Computed values

A neutral O monovacancy in BeZn3O4 (#121) (32-site supercell, all Δμ = 0 relative to the elemental phases) was studied in GGA-PBE (remark: doubtful: it includes the strain energy of another functional's geometry), where its ΔE_f equals 3.74 eV.
MgHgI4 (P21/m) was studied in PBE0, where its calculated energy gap equals 3.26 eV.
Within r2SCAN+rVV10, a neutral Re vacancy in ReAg2Cl6 (R-3) (36-atom cell) is found to have a total magnetic moment per cell of 5 μ_B and a maximum atom-resolved spin moment of 1.834 μ_B.
Within r²SCAN, Sc5InN6(100) surface (#12) (14.3 Å thick) is found to have a CBM depth below vacuum of 2.98 eV.
An isolated sheet of NaTiWO4 (#156) (2 ML) was studied in PBE+D3(BJ), where its electronic density of states near the Fermi level (within about 0.2 eV) equals 0.430 states/eV per atom, its spin polarisation near the Fermi level equals 40.95 % and its maximum atom-resolved spin moment equals 0.390 μ_B.
W2Mo5(100) surface (#12) (9.4 Å thick) was studied in LDA (remark: doubtful: it includes the strain energy of another functional's geometry), where its γ_surf equals 3.93 J/m2.
Within GGA-PBE, the (10-10) surface of Ga5AlN6 (P31m) (4.8 Å film) is found to have a ⟨d_NN⟩ of 1.876 Å, a film thickness (nucleus to nucleus) of 3.289 Å and a min. internuclear distance of 1.855 Å.
Ta3Nb3HgSn (#146) was studied in SevenNet-l3i5 (machine-learned potential), where its formation energy equals 0.01 eV atom⁻¹.